Simulation summary

- gas-phase reaction Si2H6 + HF → SiH3F + SiH4: ωB97M-V//PBE0-D3(BJ) (remark: not checked against measurements) reaction enthalpy at 298 K -128.3 kJ/mol, Gibbs energy of reaction at 298 K and 1 bar -127 kJ/mol, Gibbs energy of reaction at 500 K and 1 bar -125 kJ/mol, Gibbs energy of reaction at 700 K and 1 bar -123 kJ/mol
- wurtzite AlN with Zn on 8.33% of the cation sites and Hf on 8.33% of the cation sites, (0001) film at -3% biaxial strain, one quasi-random Al40Zn4Hf4N48 cell: GGA-PBEsol (remark: the same calculation in r2SCAN+rVV10 missed its lab check) optical permittivity perpendicular to c 5.00, optical permittivity along c 5.38
- diamond cubic Si (space group Fd-3m, no. 227), oxygen at a substitutional site, charge 0, atom: O with 2 Si at 1.69 Å, part of the defect: PBEsol ΔSCF on r²SCAN geometries (remark: such values missed their lab check; one k-point can split like atoms by about 0.3 eV) core-level O 1s binding-energy shift (relative to interstitial O at charge 0) 0.13 eV
- tetragonal (P42/nmc) Hf0.5Zr0.5O2 with Ca on 3.12% of the cation sites and compensating vacancies on 1.56% of the O sites, clamped to the polar phase's (001) plane at -2% biaxial strain, in its own lowest orientation, one quasi-random Zr16Hf15CaO63 cell: r²SCAN+rVV10 mean Born effective charge of Ca 2.54 e, mean Born effective charge of Hf 5.27 e, mean Born effective charge of Zr 5.39 e, mean Born effective charge of O -2.66 e
- Pd2Al3 (space group P-3m1, no. 164), palladium self-interstitial, lowest-energy non-dumbbell interstitial found, in an open site: RPBE + dilute-defect thermodynamics (remark: not checked against measurements) effective (Arrhenius) formation energy at 300 °C (stoichiometric crystal) 0.50 eV, effective (Arrhenius) formation energy at 300 °C (0.2 at.% excess Al) 0.80 eV, effective (Arrhenius) formation energy at 300 °C (0.2 at.% excess Pd) 0.00 eV
- polar orthorhombic ZrO2 (space group 29) with a cation-site Ge fraction of 6.25%, (111) thin film under +1% epitaxial strain, equal biaxial, one Zr30Ge2O64 SQS supercell, single-domain, Cartesian 1 along the longest lattice vector of the polar cell, 3 along +P with fluorite as the zero of polarization: GGA-PBEsol (remark: not checked against measurements) elastic constant C11 274 GPa, elastic constant C22 353 GPa, elastic constant C33 361 GPa, elastic constant C23 125 GPa, elastic constant C13 86 GPa, elastic constant C12 107 GPa
- bare m-WO3(001) surface, ordered monolayer of the alcohol C8H18O (R-OH → RO* + H*, R = octyl, H* on a surface anion), 3.69 molecules/nm², 2 per cell: rev-vdW-DF2 (remark: this kind of calculation missed its lab check; such tilts were far too large; protons moved, so the layer isn't quite the equation's product) mean tilt of the tails from the surface normal 50 degrees
- gaseous MoSF4, name: tetrafluorosulfidomolybdenum: B2GP-PLYP-D3(BJ)//ωB97X-D3(BJ) (remark: not checked against measurements; spin-contaminated) adiabatic ionization energy (the cation is rearranged) 11.54 eV
- scission of surface-bound Rh(CH2CHCH2)2 into surface-bound Rh(CH2CHCH2) and CH2CHCH2 on Rh(211): r²SCAN+rVV10//rev-vdW-DF2 (remark: the same calculation in rev-vdW-DF2 missed its lab check; the slab's lower magnetic state isn't used) activation barrier from the adsorbed reactant 0.06 eV
- Mo(100) slab, initially bare, with S surface coverage of 10.1 atoms per square nanometre, in-plane supercell area: 0.79 nm2: r²SCAN+rVV10 (remark: from a provisional projection; r2SCAN+rVV10's magnetism here may be an artefact) mean ICOHP of the intact back bonds to Mo before the modification (surface Mo bonded to 4 S of the added atoms) -2.18 eV, mean ICOHP of the intact back bonds to Mo after the modification (surface Mo bonded to 4 S of the added atoms) -1.43 eV
- amorphous Si3N4 with 4.3 NH2 and 4.3 NH per nm², reaction Ru(tmm)(CO)3 → Ru(tmm)(CO)2* + CO (Ru(tmm)(CO)3 = tricarbonyl(trimethylenemethane)ruthenium) at a full inhibitor layer of trichloro(propyl)silane (bound by Si(nPr)Cl3 + H* → SiC3H7Cl2* + HCl; 2.6 per nm²), 1.16 nm² cell: ωB97M-V//r²SCAN+rVV10 (remark: not checked against measurements; a higher saddle may lie on the way; from a constrained structure, not a true saddle; its edge-sharing tetrahedra may be unusually reactive; one patch of a glass that a learned potential made; the slab has a lower form) transition-state energy (relative to the separated reactants) 1.53 eV, activation barrier (from the adsorbed state) 2.22 eV, shift of the transition-state energy by the inhibitor (inhibited less uninhibited surface, each at its best site) 0.68 eV
- bare α-Al2O3(0001), I atom (bonded to Al of the surface; one of 2 alike) of reacted SiH2I2 (split into SiH (on O), H (on Al) and 2 × I (on Al)), coverage 0.73 per nm²: r²SCAN ΔSCF on r²SCAN+rVV10 geometries (remark: its lab check passed, but had no case like this; other products may be lower) core-level I 3d5/2 binding energy (from the vacuum level of the adsorbate-free surface, calibrated to one measured line) 623.64 eV
- gas-phase dissociative ionization e⁻ + InCpCl2 → InCpCl⁺ (rearranged) + Cl + 2 e⁻: r²SCAN-D4//ωB97X-D3(BJ) (remark: not checked against measurements) thermochemical threshold energy at 0 K 10.71 eV
- amorphous InGaZnO_x (In/Ga/Zn molar ratio 1/3/2), O atom (bonded to 1 Ga and 2 Zn; 3.82 Å from the defect) at an O vacancy holding two H (charge +2; as one H on metal and a hydroxyl; the missing O was bonded to 1 In, 1 Ga and 2 Zn; nearest metals Ga at 1.7 Å, Zn at 2.1 Å, Zn at 2.3 Å, In at 2.8 Å and Ga at 3.5 Å): r²SCAN (remark: such values missed their lab check; a learned potential made the glass) quadrupole coupling C_Q of ¹⁷O 5.07 MHz, field-gradient asymmetry η 0.17
- the gas-phase ion-pair formation e⁻ + SiHFI → SiHI⁺ + F⁻ + e⁻: ωB97M-V//ωB97X-D3(BJ) (remark: not checked against measurements) thermochemical threshold energy at 0 K 10.39 eV
- scission of surface-bound Ru(C2H5)(CO)2 into surface-bound Ru(CO)2 and C2H5 on Ru(0001): rev-vdW-DF2 (remark: this method puts whole depositions too far uphill) reaction energy (each species adsorbed separately) -0.02 eV
- clean W(110), reaction HfCp(NMe2)3 → C11H22HfN3* + H* (by C-H scission; HfCp(NMe2)3 = (cyclopentadienyl)tris(dimethylamido)hafnium) at a full inhibitor layer of 1,3-dimethylimidazol-2-ylidene (bound by IMe → C5H7N2* + ½ H2; 3.4 per nm²), less one molecule per cell,, 1.48 nm² slab cell, gas phase at 10 Pa: transition-state theory on optB88-vdW//r²SCAN+rVV10 (remark: not checked against measurements; assumes that the H is carried off; its electronic state is in doubt; with estimated vibrations) log10 of the net rate per site in s⁻¹, ignoring competing reactions (150 °C) 0.7, log10 of the net rate per site in s⁻¹, ignoring competing reactions (250 °C) -0.8, log10 of the net rate per site in s⁻¹, ignoring competing reactions (350 °C) -1.8
- free-standing fluorite (Fm-3m) CeO2(110) slab with 8 cation layers, HF adsorbed on both faces, 2 per 42 Å² on each: r²SCAN+rVV10 (remark: not checked against measurements; sensitive to the arrangement of H) mean bond length of F bound to 1 cation (at the face with the lower vacuum level) 2.17 Å, mean Bader charge of F bound to 1 cation (at the face with the lower vacuum level) -0.73 e, mean bond length of F bound to 3 cations (at the face with the lower vacuum level) 2.47 Å, mean Bader charge of F bound to 3 cations (at the face with the lower vacuum level) -0.77 e, mean bond length of O bound to 3 cations (at the face with the lower vacuum level) 2.27 Å, mean Bader charge of O bound to 3 cations (at the face with the lower vacuum level) -1.13 e
- one Zr atom on free-standing pristine monolayer 1T-SnS2, at its deepest site: r²SCAN+rVV10 (remark: the spin state depends on the k-mesh) Hirshfeld moment of Zr 0.00 μB, net spin moment 0 μB
- bare β-Ga2O3(010), reaction Ga* + 3 Hacnac(g) → Ga vacancy holding 3 H + Ga(acnac)3(g) (acnac = 4-iminopent-2-en-2-olate) at a top Ga atom (originally bonded to 3 O), 1.37 nm² cell: RPBE//r²SCAN+rVV10 (remark: r2SCAN+rVV10 missed its lab check on which materials etch; the surface is metastable, as it has a lower form) overall reaction energy per atom removed -2.54 eV
- gaseous MoCpH2, name: (cyclopentadienyl)dihydridomolybdenum: r²SCAN-D4//ωB97X-D3(BJ) (remark: not checked against measurements) vertical ionization energy 7.76 eV, adiabatic ionization energy (the cation is rearranged) 6.75 eV, vertical electron affinity 0.83 eV, adiabatic electron affinity 1.13 eV, anion vertical detachment energy 1.29 eV
- amorphous InGaZnO4, Ga atom (neighbours O at 1.84, 1.85, 1.88 and 1.88 Å; H at 2.18 Å; nearest metal Zn at 2.85 Å; 2.18 Å from the defect) at interstitial H (charge 0; as H on metal; nearest metals Zn at 1.7 Å, Ga at 2.2 Å, Zn at 2.8 Å, Ga at 2.8 Å and Ga at 3.0 Å): r²SCAN (remark: a learned potential made the glass; this method's Ga and In couplings were 30 to 70% too small in two measured radicals; the isotropic part lacks core polarization; this form is never the stable one in HSE06) isotropic ⁶⁹Ga hyperfine coupling -69.6 MHz, principal ⁶⁹Ga hyperfine value (smallest in size) -64.2 MHz, principal ⁶⁹Ga hyperfine value (middle in size) -71.0 MHz, principal ⁶⁹Ga hyperfine value (largest in size) -73.7 MHz
- reaction HOCl + SiH(OSiH3)3 → HCl + Si(OH)(OSiH3)3 in aqueous solution, un-ionized molecules at 1 M in pure water, without explicit solvation: LC-ωPBE-D3(BJ)/SMD//B3LYP-D4 (remark: checked against only a few measurements) Gibbs energy of reaction at 25 °C -362.8 kJ/mol
- an isolated pair of neutral N and Pd atoms, lowest electronic state found, classical scattering by the repulsive part of the potential, Pd striking N at rest, by laboratory energy: scalar-relativistic r²SCAN (remark: not checked against measurements) nuclear stopping cross section (at 860 eV) 434 eV Å², nuclear stopping cross section (at 2579 eV) 800 eV Å², nuclear stopping cross section (at 8598 eV) 1360 eV Å², nuclear stopping cross section (at 25793 eV) 1830 eV Å²